rVV10+SOC run on HfV2S4Se2 (P-3m1, no. 164) finished: magnetic moment per atom = 0.23 μB per atom
r²SCAN+rVV10 run on TiAuZnGa (Pmmm, no. 47) finished: formation enthalpy = -0.39 eV per atom